1. adsorbate-free amorphous HfO2, HfCl4 adsorbed on a full inhibitor layer of (dimethylamino)trimethylsilane (bound by SiMe3(NMe2) → SiC3H9* + C2H6N*; 0.8 per nm²), supercell area of 1.19 nm²: r2SCAN+rVV10 (remark: one patch of a glass that a learned potential made) nearest-neighbour distance from the molecule's Hf to surface O 2.06 angstrom, nearest-neighbour distance from the molecule's Cl to surface Hf 2.52 angstrom, precursor Hf height above the top non-hydrogen atom of the undisturbed layer -2.2 angstrom, net Bader charge of the adsorbed molecule -0.15 e
2. amorphous InGaZnO4, O atom (bonded to 2 In and 2 Ga; 2.59 Å from the defect) at an O vacancy holding two H (charge 0; as two H on metals; the missing O was bonded to 3 In and 1 Zn; nearest metals Zn at 1.9 Å, In at 2.2 Å, In at 2.2 Å, In at 2.3 Å and Zn at 3.0 Å): DFT-r2SCAN (remark: not checked against measurements; a learned potential made the glass; with the core hole its sign may differ) O 1s binding energy shift in the initial-state approximation, relative to the O mean in the pristine film -0.48 eV, initial-state ΔBE(O 1s) vs. the same atom without the defect -0.12 eV
3. TiI4 adsorbed on the (131) surface of C54-phase TiSi2 with mixed Si/Ti termination (lattice parameters a < b < c): rev-vdW-DF2 (remark: this method missed its lab check; some starts fell apart, so it may be short-lived) adsorption energy, with more negative values meaning stronger binding -4.06 eV, formation energy (reference species: Ti(s), HI(g), H2(g)) -8.54 eV
4. α-cristobalite SiO2(101) with OSiMe3 and OH coverages of 2.4 and 2.4 nm⁻², Al atom (bonded to 3 Cl, and to O of the surface) of intact adsorbed AlCl3, at a coverage of 0.61/nm²: HSE06 ΔSCF on r2SCAN+rVV10 geometries (remark: its lab check passed, but had no case like this; one of several forms of this termination; its calibration, in a metal, may not carry over) BE(Al 2p3/2) relative to E_vac of the surface prior to adsorption (single-line experimental calibration) 80.28 eV